trigonal TaWS2Se2 (space group No. 156) by PBE+D3(BJ) → cell parameter a 3.289 Å, c 12.35 Å
trigonal ZnSnN2(11-20) (space group No. 156), 5.1 Å film by RPBE → valence band maximum below the vacuum level 4.98 eV
cubic AgCdSb (space group No. 216) by DFT (PBE) → calculated bandgap energy 0.00 eV
triclinic LuAgV4O12 (space group No. 2), neutral vanadium self-interstitial, 36-atom cell, from the pure elements by DFT (PBEsol) → formation energy E_f -0.19 eV
InGaSeTe, neutral tellurium on the selenium site (TeSe) in a sheet, 36-atom cell by HSE06 hybrid DFT → calculated maximum bandgap in the neighbourhood of the Fermi energy 2.289 eV, calculated energy separation between the highest filled and lowest empty states 2.289 eV
rhombohedral BiSbTe3 (space group No. 160), ultrathin sheet, 1 layer by HSE06 hybrid DFT (remark: doubtful) → CBM depth below vacuum 4.22 eV
monoclinic HfZrSi2 (space group No. 11) by WC → calculated bandgap energy 0.00 eV
rhombohedral SiGe (space group No. 166), carbon at the germanium position (CGe), 1 in 14 by r2SCAN meta-GGA → substitution energy 1.52 eV